First-principles data

a bilayer of GaSe-type Ga2SSe (S-Ga-Ga-Se from the bottom) on GaSe-type Ga2SSe (Se-Ga-Ga-S from the bottom) sliding from AbbA BccB to AbbA CaaC stacking (sites lettered from the bottom, anions in capitals) was studied in DFT (LDA) (remark: not checked against measurements), where its single-layer 2D elastic constant C11 equals 86.5 N/m and its single-layer 2D elastic constant C12 equals 20.5 N/m.